Computed values

Crystal; Space group; Functional; Remark; ΔE_mix vs. P63mc PbAt2 and P63mc PbI2 [meV/atom]
PbAtI; Cm; HSE06; doubtful: it includes the strain energy of another functional's geometry; 0.451